* Si0.5Ge0.5(100)(2×1) with two H per dimer (one on each atom), etch step (*Ge)(*Si)(*SiH)GeH + H2O(g) → (*Ge)(*SiH)GeH(OH) + *SiH (H2O breaking the Ge-Si back bond), at the Ge that starts bonded to H at 1.54, Si at 2.40, Si at 2.46 and Ge at 2.44 Å, whose 2.40 Å bond breaks, 1.22 nm² cell: transition-state theory on r2SCAN+rVV10 (remark: this method missed its lab check on barriers; one random arrangement of the alloy) base-10 logarithm of the reaction rate in s⁻¹ per unoccupied site, starting from the gaseous reactant at 1 Torr and 25 °C -24.1, base-10 logarithm of the reaction rate in s⁻¹ per unoccupied site, starting from the gaseous reactant at 1 Torr and 250 °C -12.8, base-10 logarithm of the reaction rate in s⁻¹ per unoccupied site, starting from the gaseous reactant at 1 Torr and 600 °C -6.6, log10 of the rate constant in s⁻¹ for passage from the adsorbed state through the TS at 25 °C -18.7, log10 of the rate constant in s⁻¹ for passage from the adsorbed state through the TS at 250 °C -6.0
* β-Si3N4(0001) with NH2 at 6.0 × 10¹⁴ cm⁻² and NH at 6.0 × 10¹⁴ cm⁻², reaction N-SiF3* + NH3 → N-SiF2(NH2)* + HF (co-reactant's ligand exchange; following N-H* + SiF4 → N-SiF3* + HF; the grafted Si is bonded to one NH of the surface), 1.50 nm² cell: transition-state theory on RPBE//r2SCAN+rVV10 (remark: r2SCAN+rVV10 missed its lab check on barriers; the products lie above the transition state) base-10 logarithm of the forward reaction rate (s⁻¹ per vacant site) for the gaseous reactant at 1 Torr and 100 °C -8.8, base-10 logarithm of the forward reaction rate (s⁻¹ per vacant site) for the gaseous reactant at 1 Torr and 200 °C -6.7, base-10 logarithm of the forward reaction rate (s⁻¹ per vacant site) for the gaseous reactant at 1 Torr and 300 °C -5.3, base-10 logarithm of the forward reaction rate (s⁻¹ per vacant site) for the gaseous reactant at 1 Torr and 400 °C -4.3
* (100) crystal plane of beta-phase ZrF4, as a surface, ligand transfer F* + GaCl3 → Cl* + GaFCl2, which hands Cl to a top Zr atom (originally bonded to 6 F), 1.54 nm² cell: transition-state theory on rev-vdW-DF2//r2SCAN+rVV10 (remark: r2SCAN+rVV10 missed its lab check on barriers; a higher saddle may lie on the way; the products lie above the transition state) log10 of the rate per vacant site in s⁻¹ for barrier crossing from the gas phase, 1 Torr and 150 °C 4.3, log10 of the rate per vacant site in s⁻¹ for barrier crossing from the gas phase, 1 Torr and 250 °C 3.5, log10 of the rate per vacant site in s⁻¹ for barrier crossing from the gas phase, 1 Torr and 350 °C 2.9, lg(k/s⁻¹) at 150 °C, reactant already adsorbed 6.4, lg(k/s⁻¹) at 250 °C, reactant already adsorbed 7.5, lg(k/s⁻¹) at 350 °C, reactant already adsorbed 8.2
* α-cristobalite SiO2(101) with 4.9 single silanols per nm², reaction O-Ni(acac)* + H2O → O-Ni(OH)* + Hacac (co-reactant's ligand exchange; following O-H* + Ni(acac)2 → O-Ni(acac)* + Hacac; the grafted Ni is bonded to one O and one OH of the surface), 1.63 nm² cell: transition-state theory on r2SCAN+rVV10 (remark: this method missed its lab check on barriers; the products lie above the transition state; the saddle may be that of another motion) log₁₀ of the rate of crossing the barrier from the gas, per free site, in s⁻¹, at p = 1 Torr and T = 200 °C -7.5, log₁₀ of the rate of crossing the barrier from the gas, per free site, in s⁻¹, at p = 1 Torr and T = 300 °C -5.9, log₁₀ of the rate of crossing the barrier from the gas, per free site, in s⁻¹, at p = 1 Torr and T = 400 °C -4.6, common logarithm of the rate constant in s⁻¹ for the adsorbed reactant to cross the barrier at 100 °C -10.6, common logarithm of the rate constant in s⁻¹ for the adsorbed reactant to cross the barrier at 200 °C -5.7, common logarithm of the rate constant in s⁻¹ for the adsorbed reactant to cross the barrier at 300 °C -2.4
* GaN(0001) with a 3:1 OH:H2O termination of the top-layer Ga atoms, reaction O-H* + Si2Cl6 → O-Si(SiCl3)Cl2* + HCl (first ligand exchange; SiCl3 = trichlorosilyl), 1.05 nm² cell: transition-state theory on ωB97M-V//r2SCAN+rVV10 (remark: r2SCAN+rVV10 missed its lab check on barriers; the polar slab has an unscreened field) log₁₀ of the rate of crossing the barrier from the gas, per free site, in s⁻¹, at p = 1 Torr and T = 100 °C -2.3, log₁₀ of the rate of crossing the barrier from the gas, per free site, in s⁻¹, at p = 1 Torr and T = 200 °C -2.0, log₁₀ of the rate of crossing the barrier from the gas, per free site, in s⁻¹, at p = 1 Torr and T = 300 °C -1.7, log₁₀ of the rate of crossing the barrier from the gas, per free site, in s⁻¹, at p = 1 Torr and T = 400 °C -1.5
* Ge(100)-(2×1) with H-Ge-Ge-H surface dimers, reaction Ge-H* + AlMe3 → Ge-Me* + AlHMe2 (ligand's swap with surface hydrogen), 1.28 nm² cell: transition-state theory on r2SCAN+rVV10 (remark: not checked against measurements) log₁₀ of the rate of crossing the barrier from the gas, per free site, in s⁻¹, at p = 1 Torr and T = 100 °C -7.6, log₁₀ of the rate of crossing the barrier from the gas, per free site, in s⁻¹, at p = 1 Torr and T = 200 °C -6.2, log₁₀ of the rate of crossing the barrier from the gas, per free site, in s⁻¹, at p = 1 Torr and T = 300 °C -5.2, log₁₀ of the rate of crossing the barrier from the gas, per free site, in s⁻¹, at p = 1 Torr and T = 400 °C -4.5, common logarithm of the rate constant in s⁻¹ for the adsorbed reactant to cross the barrier at 100 °C -1.8, common logarithm of the rate constant in s⁻¹ for the adsorbed reactant to cross the barrier at 200 °C 1.1
* chlorinated α-Al2O3 (0001) surface with 5.1 terminal Cl and 5.1 bridging OH per nm², reaction O-H* + AlCl3 → O-AlCl2* + HCl (first ligand exchange), 1.37 nm² cell: transition-state theory on r2SCAN+rVV10 (remark: this method missed its lab check on barriers; a higher saddle may lie on the way) base-10 logarithm of the forward reaction rate (s⁻¹ per vacant site) for the gaseous reactant at 1 Torr and 100 °C -14.1, base-10 logarithm of the forward reaction rate (s⁻¹ per vacant site) for the gaseous reactant at 1 Torr and 200 °C -11.2, base-10 logarithm of the forward reaction rate (s⁻¹ per vacant site) for the gaseous reactant at 1 Torr and 300 °C -9.3, base-10 logarithm of the forward reaction rate (s⁻¹ per vacant site) for the gaseous reactant at 1 Torr and 400 °C -8.0, lg(k/s⁻¹) for passage over the barrier from the adsorbed state at 100 °C -11.3, lg(k/s⁻¹) for passage over the barrier from the adsorbed state at 200 °C -6.6
* hydroxylated monoclinic HfO2 (-111) with terminal and bridging OH densities of 2.3 and 2.3 nm⁻² respectively, reaction O-H* + SiH2Me2 → O-SiHMe2* + H2 (first ligand exchange), 1.31 nm² cell: transition-state theory on rev-vdW-DF2//r2SCAN+rVV10 (remark: r2SCAN+rVV10 missed its lab check on barriers; a higher saddle may lie on the way; other bonds change too) base-10 logarithm of the forward reaction rate (s⁻¹ per vacant site) for the gaseous reactant at 1 Torr and 100 °C -1.0, base-10 logarithm of the forward reaction rate (s⁻¹ per vacant site) for the gaseous reactant at 1 Torr and 200 °C -0.6, base-10 logarithm of the forward reaction rate (s⁻¹ per vacant site) for the gaseous reactant at 1 Torr and 300 °C -0.3, base-10 logarithm of the forward reaction rate (s⁻¹ per vacant site) for the gaseous reactant at 1 Torr and 400 °C -0.1, lg(k/s⁻¹) for passage over the barrier from the adsorbed state at 100 °C 3.1, lg(k/s⁻¹) for passage over the barrier from the adsorbed state at 200 °C 5.1
* amorphous Si2N2O with 1.7 NH2, 3.4 OH and 3.4 NH per nm², etch step (*NH)2(*O)SiF + HF(g) → (*NH)(*O)SiF2 + *NH2 (HF breaking the Si-N back bond, with a neighbouring group of the surface as the proton's relay), at a site where one Si atom starts bonded to F at 1.59, O at 1.64, N at 1.69, N at 1.71 Å, 1.18 nm² cell: transition-state theory on HSE06-D3(BJ)//r2SCAN+rVV10 (remark: r2SCAN+rVV10 missed its lab check on barriers; its edge-sharing tetrahedra may be unusually reactive; one patch of a glass that a learned potential made; one site of one small amorphous model; the surface is metastable, as it has a lower form) log10 of the rate per vacant site in s⁻¹ for barrier crossing from the gas phase, 1 Torr and 250 °C -3.6, log10 of the rate per vacant site in s⁻¹ for barrier crossing from the gas phase, 1 Torr and 600 °C -1.3, lg(k/s⁻¹) at 25 °C, reactant already adsorbed -12.1, lg(k/s⁻¹) at 250 °C, reactant already adsorbed -1.5, lg(k/s⁻¹) at 600 °C, reactant already adsorbed 4.0
* (-111) surface of monoclinic ZrO2, hydroxylated with 4.5 bridging OH per nm², reaction O-Ti(OiPr)3* + H2O → O-Ti(OH)(OiPr)2* + iPrOH (co-reactant's ligand exchange; following O-H* + Ti(OiPr)4 → O-Ti(OiPr)3* + iPrOH; the grafted Ti is bonded to two O of the surface), 1.33 nm² cell: transition-state theory on r2SCAN+rVV10 (remark: this method missed its lab check on barriers; the products lie above the transition state) base-10 logarithm of the forward reaction rate (s⁻¹ per vacant site) for the gaseous reactant at 1 Torr and 100 °C 0.4, base-10 logarithm of the forward reaction rate (s⁻¹ per vacant site) for the gaseous reactant at 1 Torr and 200 °C 0.7, base-10 logarithm of the forward reaction rate (s⁻¹ per vacant site) for the gaseous reactant at 1 Torr and 300 °C 1.0, base-10 logarithm of the forward reaction rate (s⁻¹ per vacant site) for the gaseous reactant at 1 Torr and 400 °C 1.2, lg(k/s⁻¹) for passage over the barrier from the adsorbed state at 100 °C 2.9, lg(k/s⁻¹) for passage over the barrier from the adsorbed state at 200 °C 4.7
* O-modified Pt(111) surface, 0.25 ML O in fcc hollows, (2×2) periodicity, etch step HCl(g) → Cl (on 1 Pt) + H (on 1 O) (HCl splitting its H-Cl bond, starting over Pt and O), 1.07 nm² cell: transition-state theory on rev-vdW-DF2//r2SCAN+rVV10 (remark: not checked against measurements; its electronic state is in doubt) log10 of the rate per vacant site in s⁻¹ for barrier crossing from the gas phase, 1 Torr and 600 °C 4.3
* fluorinated Y2O3(111) surface of the bixbyite phase at a F coverage of 3.1 nm⁻², ligand transfer F* + SiHCl(CH3)2 → Cl* + SiHF(CH3)2, which hands Cl to a top Y atom (originally bonded to 3 O and 3 F), 1.94 nm² cell: transition-state theory on ωB97M-V//r2SCAN+rVV10 (remark: r2SCAN+rVV10 missed its lab check on barriers) log10 of the rate per vacant site in s⁻¹ for barrier crossing from the gas phase, 1 Torr and 150 °C -4.8, log10 of the rate per vacant site in s⁻¹ for barrier crossing from the gas phase, 1 Torr and 250 °C -3.8, log10 of the rate per vacant site in s⁻¹ for barrier crossing from the gas phase, 1 Torr and 350 °C -3.0